Simulation summary

* RaAg2SiSe4 (001) surface (I222), 8.4 Å film: r2SCAN meta-GGA ionization potential 5.18 eV
* K2HOBr (100) surface (P21/m), 12.6 Å film: DFT (PBEsol) ionization potential 4.49 eV
* SiC, 2D sheet: HISS ionization potential 5.74 eV
* ordered PbS0.6Te0.4 (010) surface (R-3m), 6.5 Å film: HISS ionization potential 4.62 eV
* CuAlTe2 (Pm), 2D sheet, 3 layers: TASK ionization potential 4.55 eV
* Cu2CdGeSSe3 (010) surface (Cm), 16.0 Å film: BEEF-vdW ionization potential 5.51 eV
* SiBiTe3, tin substituting for bismuth (SnBi) in a sheet, 1 in 6: HSE06 hybrid DFT ionization potential 5.14 eV
* GeO2 (C2/m), (001) surface, 6.0 Å film: HISS ionization potential 10.38 eV
* Ti3Pt2NiGe3 (11-20) surface (P3m1), 8.2 Å film: DFT (PBEsol) ionization potential 4.25 eV
* InSbTe2 (11-20) surface (R3m), 4.3 Å film: HSE06 hybrid DFT ionization potential 4.96 eV
* ordered In0.75Ga0.25Se, 2D sheet: SCAN (remark: doubtful) ionization potential 6.21 eV
* Bi2Sb4S4Te5 (Cm), sheet, 2 layers: r2SCAN+D3(BJ) ionization potential 5.09 eV
* tolbachite (CuCl2) (C2/m), 2D sheet, 1 layer: DFT-LDA ionization potential 6.85 eV
* CdI2 (P-3m1), 2D sheet, 2 layers: HISS+SOC ionization potential 6.94 eV
* ordered In0.6Ga0.4As0.2Sb0.8 (100) surface (Imm2), 4.4 Å film: AM05 ionization potential 4.65 eV
* K2BC3N3 (010) surface (Fdd2), 13.3 Å film: HSE06 hybrid DFT ionization potential 4.14 eV
* YMoN3 (001) surface (C2/c), 11.5 Å film: N12 ionization potential 5.41 eV
* BeZnS2 (11-20) surface (Cm), 3.6 Å film: HSEsol ionization potential 7.30 eV
* SiGe (P-6m2), (0001) surface, 6.4 Å film, hydrogen-capped: DFT (PBEsol) ionization potential 4.57 eV
* KCdAs (100) surface (P4/nmm), 11.3 Å film: HSE06 hybrid DFT ionization potential 3.63 eV
* PdTl2F6 (10-11) surface (P-3m1), 10.4 Å film: HISS ionization potential 9.08 eV
* LaAgSeTe (11-20) surface (R-3m), 4.7 Å film: r2SCAN meta-GGA ionization potential 5.11 eV
* Mn2ZnO6 (P-31m), (11-20) surface, 9.6 Å film: r2SCAN meta-GGA ionization potential 6.96 eV
* MgCu2SiSSe3 (Cm), (010) surface, 11.9 Å film: PBEsol+D3 ionization potential 5.45 eV
* SrNiF4 (010) surface (Cmc21), 7.2 Å film: HISS (remark: not the ground state) ionization potential 8.70 eV
* MgB2F8 (C2/m), 2D sheet, 2 layers: r2SCAN+D3(BJ) ionization potential 11.00 eV
* SrAuAs (I41md), (110) surface, 4.6 Å film: DFT-LDA ionization potential 3.74 eV
* Ga2SnTe (110) surface (I-42d), 6.5 Å film: HLE16 ionization potential 5.34 eV
* ZnPS3 (R-3), 2D sheet, 2 layers: HSE06+D3 ionization potential 6.77 eV
* In3Al2NP4 (Cm), (010) surface, 7.8 Å film: r2SCAN meta-GGA ionization potential 5.68 eV
* Li2HCl (R-3m), (11-20) surface, 11.6 Å film: r2SCAN meta-GGA ionization potential 5.65 eV
* BiSb5SeTe8 (Cm), 2D sheet, 1 layer: PBEsol+D3(BJ) (remark: doubtful) ionization potential 4.97 eV